DFT results

PET-OMat-S (machine-learned potential) gives Fe2GeSi (space group P2_1, #4) a formation energy from the elements of -0.3 eV/atom.

SCAN gives AsIMg2 (space group P3m1, #156) (remark: doubtful: it includes the strain energy of another functional's geometry) a formation energy from the elements of -0.9 eV/atom.